Simulation summary

Q: What does r²SCAN give for WMoAl2 (space group Pmmm)?
A: The lowest optical phonon at the zone centre (negative if imaginary) is -106.2 cm⁻¹.

Q: What does HSE06 give for orthorhombic Cd1 Mg3 Te4 (space group Pmm2)?
A: The bulk modulus is 38 GPa.